r2SCAN+SOC gives Ag incorporated on the Zn sublattice in tetragonal As2CuO2Y2Zn (P-4m2, No. 115) (1-in-4 replacement) (remark: doubtful: it includes the strain energy of another functional's geometry) a substitution energy of 1.1 eV.